{"compound": "LaORuSb", "space_group": "P4/nmm", "method": "r²SCAN", "V_zz at the La nucleus [×10²¹ V/m²]": 7.42, "asymmetry parameter of the electric field gradient at La": 0.00, "absolute value of the nuclear quadrupole coupling constant of lanthanum [MHz]": 37.0, "highest ν_NQR(La) [MHz]": 7.92, "V_zz at the Ru nucleus [×10²¹ V/m²]": 3.94, "asymmetry parameter of the electric field gradient at Ru": 0.00}
{"compound": "Ag₅F₁₂Sc₂", "space_group": "C2/m", "method": "r²SCAN", "V_zz at the Sc nucleus [×10²¹ V/m²]": -3.63, "asymmetry parameter of the electric field gradient at Sc": 0.05, "absolute value of the nuclear quadrupole coupling constant of scandium [MHz]": 19.3, "highest ν_NQR(Sc) [MHz]": 4.14}
{"compound": "Ti6PtZn", "space_group": "Pm-3", "method": "r²SCAN", "V_zz at the Ti nucleus [×10²¹ V/m²]": 4.38, "asymmetry parameter of the electric field gradient at Ti": 0.75, "absolute value of the nuclear quadrupole coupling constant of titanium [MHz]": 26.1, "highest ν_NQR(Ti) [MHz]": 5.26, "V_zz at the Zn nucleus [×10²¹ V/m²]": 0.00}
{"compound": "BaTe₈Ti₄", "space_group": "R3̄m", "method": "r2SCAN+rVV10", "V_zz at the Ba nucleus [×10²¹ V/m²]": -6.86, "asymmetry parameter of the electric field gradient at Ba": 0.00, "absolute value of the nuclear quadrupole coupling constant of barium [MHz]": 39.2, "highest ν_NQR(Ba) [MHz]": 19.6}
{"compound": "Ag₂AlIn", "space_group": "Pmm2", "method": "r²SCAN", "V_zz at the In nucleus [×10²¹ V/m²]": -7.72, "asymmetry parameter of the electric field gradient at In": 0.82, "absolute value of the nuclear quadrupole coupling constant of indium [MHz]": 144, "highest ν_NQR(In) [MHz]": 22.7, "V_zz at the Al nucleus [×10²¹ V/m²]": -1.52, "asymmetry parameter of the electric field gradient at Al": 0.65}
{"compound": "BiPd₁₅Zn₄", "space_group": "P4/mmm", "method": "r²SCAN", "V_zz at the Bi nucleus [×10²¹ V/m²]": 7.58, "asymmetry parameter of the electric field gradient at Bi": 0.00, "absolute value of the nuclear quadrupole coupling constant of bismuth [MHz]": 77.4, "highest ν_NQR(Bi) [MHz]": 12.9}
{"compound": "Ca2YMg9", "space_group": "R-3m", "method": "r²SCAN", "V_zz at the Ca nucleus [×10²¹ V/m²]": -0.08, "asymmetry parameter of the electric field gradient at Ca": 0.00, "absolute value of the nuclear quadrupole coupling constant of calcium [MHz]": 0.078, "highest ν_NQR(Ca) [MHz]": 0.017}
{"compound": "CsF₆NaSn", "space_group": "Pbcn", "method": "r²SCAN", "V_zz at the Na nucleus [×10²¹ V/m²]": 0.25, "asymmetry parameter of the electric field gradient at Na": 0.49, "absolute value of the nuclear quadrupole coupling constant of sodium [MHz]": 0.626, "highest ν_NQR(Na) [MHz]": 0.325, "V_zz at the Sn nucleus [×10²¹ V/m²]": 2.47, "asymmetry parameter of the electric field gradient at Sn": 0.57}
{"compound": "BaFe₄O₇Y", "space_group": "P2₁", "method": "r2SCAN+U", "V_zz at the Ba nucleus [×10²¹ V/m²]": -8.20, "asymmetry parameter of the electric field gradient at Ba": 0.35, "absolute value of the nuclear quadrupole coupling constant of barium [MHz]": 46.8, "highest ν_NQR(Ba) [MHz]": 23.9, "V_zz at the Y nucleus [×10²¹ V/m²]": 2.61, "asymmetry parameter of the electric field gradient at Y": 0.51}
{"compound": "CoCrN2", "space_group": "R3m", "method": "r²SCAN", "V_zz at the Co nucleus [×10²¹ V/m²]": -0.69, "asymmetry parameter of the electric field gradient at Co": 0.00, "absolute value of the nuclear quadrupole coupling constant of cobalt [MHz]": 7.02, "highest ν_NQR(Co) [MHz]": 1.51, "V_zz at the Cr nucleus [×10²¹ V/m²]": -0.86, "asymmetry parameter of the electric field gradient at Cr": 0.00}
{"compound": "CaP₄Ru₆", "space_group": "P6̄m2", "method": "r²SCAN", "V_zz at the Ca nucleus [×10²¹ V/m²]": -1.14, "asymmetry parameter of the electric field gradient at Ca": 0.00, "absolute value of the nuclear quadrupole coupling constant of calcium [MHz]": 1.13, "highest ν_NQR(Ca) [MHz]": 0.241}
{"compound": "Cu₄MgY₃", "space_group": "R3̄m", "method": "r²SCAN", "V_zz at the Mg nucleus [×10²¹ V/m²]": 0.23, "asymmetry parameter of the electric field gradient at Mg": 0.00, "absolute value of the nuclear quadrupole coupling constant of magnesium [MHz]": 1.13, "highest ν_NQR(Mg) [MHz]": 0.338}
{"compound": "As₃GeIr₄La₂", "space_group": "P4̄m2", "method": "r²SCAN", "V_zz at the La nucleus [×10²¹ V/m²]": -2.75, "asymmetry parameter of the electric field gradient at La": 0.31, "absolute value of the nuclear quadrupole coupling constant of lanthanum [MHz]": 13.7, "highest ν_NQR(La) [MHz]": 2.91, "V_zz at the Ge nucleus [×10²¹ V/m²]": -6.99, "asymmetry parameter of the electric field gradient at Ge": 0.00}
{"compound": "BiInTe", "space_group": "Pnma", "method": "r2SCAN+rVV10", "V_zz at the Bi nucleus [×10²¹ V/m²]": -13.5, "asymmetry parameter of the electric field gradient at Bi": 0.26, "absolute value of the nuclear quadrupole coupling constant of bismuth [MHz]": 138, "highest ν_NQR(Bi) [MHz]": 22.8, "V_zz at the In nucleus [×10²¹ V/m²]": -12.4, "asymmetry parameter of the electric field gradient at In": 0.02}
{"compound": "Al₂GaPt₄Y", "space_group": "R3̄m", "method": "r²SCAN", "V_zz at the Al nucleus [×10²¹ V/m²]": 3.06, "asymmetry parameter of the electric field gradient at Al": 0.00, "absolute value of the nuclear quadrupole coupling constant of aluminum [MHz]": 10.8, "highest ν_NQR(Al) [MHz]": 3.25}
{"compound": "CaGeNi₂P", "space_group": "I4mm", "method": "r²SCAN", "V_zz at the P nucleus [×10²¹ V/m²]": 5.16, "asymmetry parameter of the electric field gradient at P": 0.00}
{"compound": "La6SbAs3S2", "space_group": "C2/m", "method": "r2SCAN+rVV10", "V_zz at the Sb nucleus [×10²¹ V/m²]": 1.82, "asymmetry parameter of the electric field gradient at Sb": 0.70, "absolute value of the nuclear quadrupole coupling constant of antimony [MHz]": 23.9, "highest ν_NQR(Sb) [MHz]": 6.65, "V_zz at the S nucleus [×10²¹ V/m²]": 0.54, "asymmetry parameter of the electric field gradient at S": 0.41}
{"compound": "C₁₈H₃₈Cl₄CrO₄Zn₂", "space_group": "P1̄", "method": "r2SCAN+rVV10", "V_zz at the Cr nucleus [×10²¹ V/m²]": -6.17, "asymmetry parameter of the electric field gradient at Cr": 1, "absolute value of the nuclear quadrupole coupling constant of chromium [MHz]": 22.4, "highest ν_NQR(Cr) [MHz]": 12.9, "V_zz at the Zn nucleus [×10²¹ V/m²]": -12.9, "asymmetry parameter of the electric field gradient at Zn": 0.09}
{"compound": "Ba₂CuO₃", "space_group": "Immm", "method": "r²SCAN", "V_zz at the Ba nucleus [×10²¹ V/m²]": -6.58, "asymmetry parameter of the electric field gradient at Ba": 0.27, "absolute value of the nuclear quadrupole coupling constant of barium [MHz]": 37.6, "highest ν_NQR(Ba) [MHz]": 19.0, "V_zz at the Cu nucleus [×10²¹ V/m²]": -3.88, "asymmetry parameter of the electric field gradient at Cu": 0.20}
{"compound": "AlIr₂Mn", "space_group": "P4/mmm", "method": "r²SCAN", "V_zz at the Mn nucleus [×10²¹ V/m²]": -1.89, "asymmetry parameter of the electric field gradient at Mn": 0.00, "absolute value of the nuclear quadrupole coupling constant of manganese [MHz]": 15.0, "highest ν_NQR(Mn) [MHz]": 4.51, "V_zz at the Al nucleus [×10²¹ V/m²]": 0.46, "asymmetry parameter of the electric field gradient at Al": 0.00}
{"compound": "BaZnSb2", "space_group": "I4/mmm", "method": "r2SCAN+rVV10", "V_zz at the Zn nucleus [×10²¹ V/m²]": -1.33, "asymmetry parameter of the electric field gradient at Zn": 0.00, "absolute value of the nuclear quadrupole coupling constant of zinc [MHz]": 3.91, "highest ν_NQR(Zn) [MHz]": 1.17}
{"compound": "cubic perovskite BaNpO₃", "method": "r2SCAN+U", "V_zz at the Ba nucleus [×10²¹ V/m²]": 0.00, "V_zz at the Np nucleus [×10²¹ V/m²]": 0.00, "V_zz at the O nucleus [×10²¹ V/m²]": -1.71, "asymmetry parameter of the electric field gradient at O": 0.00, "absolute value of the nuclear quadrupole coupling constant of oxygen [MHz]": 1.06, "highest ν_NQR(O) [MHz]": 0.317}
{"compound": "La2Al4O9", "space_group": "Pbam", "method": "r²SCAN", "V_zz at the La nucleus [×10²¹ V/m²]": -35.5, "asymmetry parameter of the electric field gradient at La": 0.13, "absolute value of the nuclear quadrupole coupling constant of lanthanum [MHz]": 177, "highest ν_NQR(La) [MHz]": 37.8}
{"compound": "BeSe₂Zn", "space_group": "P4̄m2", "method": "r²SCAN", "V_zz at the Zn nucleus [×10²¹ V/m²]": -1.78, "asymmetry parameter of the electric field gradient at Zn": 0.00, "absolute value of the nuclear quadrupole coupling constant of zinc [MHz]": 5.24, "highest ν_NQR(Zn) [MHz]": 1.57, "V_zz at the Be nucleus [×10²¹ V/m²]": 0.094, "asymmetry parameter of the electric field gradient at Be": 0.00}
{"compound": "AgCoCuLa₂", "space_group": "P2₁/m", "method": "r²SCAN", "V_zz at the Co nucleus [×10²¹ V/m²]": -4.01, "asymmetry parameter of the electric field gradient at Co": 0.15, "absolute value of the nuclear quadrupole coupling constant of cobalt [MHz]": 40.8, "highest ν_NQR(Co) [MHz]": 8.72, "V_zz at the Cu nucleus [×10²¹ V/m²]": 5.33, "asymmetry parameter of the electric field gradient at Cu": 0.74}
{"compound": "B₃BiCd₄O₁₀", "space_group": "Cm", "method": "r²SCAN", "V_zz at the Bi nucleus [×10²¹ V/m²]": -17.0, "asymmetry parameter of the electric field gradient at Bi": 0.94, "absolute value of the nuclear quadrupole coupling constant of bismuth [MHz]": 173, "highest ν_NQR(Bi) [MHz]": 26.6}
{"compound": "LaMgNaO₆Te", "space_group": "P2₁/m", "method": "r²SCAN", "V_zz at the Te nucleus [×10²¹ V/m²]": -2.65, "asymmetry parameter of the electric field gradient at Te": 0.11}
{"compound": "GeSe₈Ti₄", "space_group": "R3̄m", "method": "r²SCAN", "V_zz at the Ge nucleus [×10²¹ V/m²]": -0.09, "asymmetry parameter of the electric field gradient at Ge": 0.00, "absolute value of the nuclear quadrupole coupling constant of germanium [MHz]": 0.425, "highest ν_NQR(Ge) [MHz]": 0.071}
{"compound": "GaNi₄Ti", "space_group": "C2/m", "method": "r²SCAN", "V_zz at the Ti nucleus [×10²¹ V/m²]": -1.79, "asymmetry parameter of the electric field gradient at Ti": 0.96, "absolute value of the nuclear quadrupole coupling constant of titanium [MHz]": 10.7, "highest ν_NQR(Ti) [MHz]": 2.06, "V_zz at the Ga nucleus [×10²¹ V/m²]": -2.61, "asymmetry parameter of the electric field gradient at Ga": 0.33}
{"compound": "B₂Ir₅Mg₂W", "space_group": "P4/mbm", "method": "r²SCAN", "V_zz at the Mg nucleus [×10²¹ V/m²]": 0.34, "asymmetry parameter of the electric field gradient at Mg": 0.28, "absolute value of the nuclear quadrupole coupling constant of magnesium [MHz]": 1.63, "highest ν_NQR(Mg) [MHz]": 0.481, "V_zz at the W nucleus [×10²¹ V/m²]": -18.9, "asymmetry parameter of the electric field gradient at W": 0.00}
{"compound": "calcite-type magnesium carbonate", "method": "r²SCAN", "V_zz at the O nucleus [×10²¹ V/m²]": 12.5, "asymmetry parameter of the electric field gradient at O": 0.92, "absolute value of the nuclear quadrupole coupling constant of oxygen [MHz]": 7.74, "highest ν_NQR(O) [MHz]": 2.08}
{"compound": "BaCd₂K₂O₄", "space_group": "C2/m", "method": "r²SCAN", "V_zz at the K nucleus [×10²¹ V/m²]": 3.48, "asymmetry parameter of the electric field gradient at K": 0.10, "absolute value of the nuclear quadrupole coupling constant of potassium [MHz]": 5.08, "highest ν_NQR(K) [MHz]": 2.54, "V_zz at the Ba nucleus [×10²¹ V/m²]": 12.2, "asymmetry parameter of the electric field gradient at Ba": 0.90}